Simulation summary

Within HSE06, ordered In₀.₅Ga₀.₅ (P4/mmm, tetragonal) (in the unit cell of InSn) is found to have a calculated band gap E_g of 0.00 eV.